[r²SCAN] Lu2BiSbO6 [R3], +1% biaxial strain in the (0001) plane, other dimensions held (remark: doubtful): static permittivity = 9.4
[HSE06] Ge1 In6 N8 Zn1 [P-42m], in the Sc₆ZnGeN₈ lattice: theoretical smallest direct gap = 0.909 eV
[DD-r2SCANH+SOC] F3 K1 Li2 [Immm]: theoretical band gap = 13.51 eV
[HSE06] Mo1 Nb1 W2 [P4/mmm]: volume = 16.1 Å³/atom
[TM] orthorhombic AgCNS [Pnnm], -2% biaxial strain in the (001) plane (remark: doubtful: it relaxed to a cell whose proportions differ from the given one's by over 8%): theoretical smallest direct gap = 2.490 eV
[MACE-MPA-0 (machine-learned potential)] Cd1 Hg4 Se4 Te1 [Imm2], in the Hg₄ZnSe₄Te lattice (remark: without LO-TO splitting): top optical phonon = 172 cm-1
[r²SCAN] As3 Cu1 Ti2 [P-4m2], in the CuHf₂As₃ lattice: mean distance to the nearest neighbour = 2.666 Å, mean distance from the Ti site to its 9 nearest neighbours = 2.793 Å
[r²SCAN] Cu1 Pd2 [I4/mmm], in the PtPd₂ lattice: mean distance to the nearest neighbour = 2.713 Å, mean distance from the Cu site to its 12 nearest neighbours = 2.732 Å
[PET-OMAD-S (machine-learned potential)] Pt4 Si1 Sn3 Ti4 [P-43m]: bulk modulus = 148 GPa
[TM] Hf1 O6 Sc1 Ta1 [P4₂nm] (remark: doubtful: it includes the strain energy of another functional's geometry): energy of formation = -3.35 eV/atom
[SevenNet-0+D3(BJ) (machine-learned potential)] S4 Te1 Zn5 [R3m]: volume = 21.1 Å³/atom
[HSE06] W2Co3Al [Cmmm], -2.4% biaxial strain in the (001) plane (remark: without LO-TO splitting): top optical phonon = 484 cm-1
[r²SCAN] ScAl2F9 [P-3m1]: highest zone-centre vibration of the computed cell = 738.5 cm⁻¹, energy of mixing from AlF3 and ScF3 in the Pm-3m structure = 5.157 meV/atom
[MACE-MPA-0 (machine-learned potential)] Mg1 S1 Se1 Zn1 [R3m], pressurized to 1.5 GPa: volume = 23.0 Å³/atom
[MS0] Ag2 Ca1 Se2 [I4/mmm]: energy of formation = -0.76 eV/atom
[PET-MAD-S 1.6 (machine-learned potential)] LaScPt2 [Amm2]: volume = 21.9 Å³/atom